Simulation summary

compound & symmetry & case & method & result \\
\hline
ThHfAs (001) surface & I4/mmm, #139 & - & r2SCAN & work function 2.81 eV \\
BaCu$_4$Al & Cmmm, #65 & - & r2SCAN & theoretical density 6.58 g cm⁻³; energy above the convex hull of competing phases 111 meV atom⁻¹; DOS at the Fermi level 0.43 per eV per atom \\
NiPtGe & Pnma, #62 & compare: structure & LDA & volume V calculated within the local density approximation (LDA) 13.02 Å³ per atom; LDA formation energy -0.399 eV per atom \\
Na$_2$Sc$_3$Au$_4$ (001) surface & I4/mmm, #139 & - & r²SCAN+rVV10 & E$_{surf}$ 0.29 J/m² \\
ThTc2B2 & Fddd & - & PBEsol & cell volume per atom 15.0 Å³ per atom \\
BaScF$_5$ & C2/m, #12 & - & r2SCAN & E$_{form}$ -4.21 eV per atom \\
Cs2NbVO6 & P21/m & (001) surface & r²SCAN+rVV10 & E$_{surf}$ 0.32 J/m² \\
GeO2, doped with 10^15.5 cm⁻³ Al, grown at 1000 °C with anion share 1 & - & - & VASP (PBEsol with hybrid band edges) & E$_A$ − E$_V$ 0.313 eV \\
Ba$_3$Rh$_7$B$_6$ (113) surface & F222, #22 & - & r2SCAN & E$_{surf}$ 1.14 J/m² \\
BP doped to 10^16.7 cm⁻³ with silicon, grown at 825 °C in 10^0 bar of hydrogen with the anion chemical potential a fraction 0 of the way from the anion-poor to the anion-rich limit, and subsequently annealed at 600 °C & - & - & our DFT code (r²SCAN) & log10 p (cm^-3) 16.66; solute supersaturation Δμ -0.652 eV \\
CaYGa$_2$ (001) surface & Pmmn, #59 & - & PBE & work function 2.76 eV \\
Y$_3$Co$_2$ (100) surface & Pnnm, #58 & - & r²SCAN+rVV10 & work function 3.73 eV \\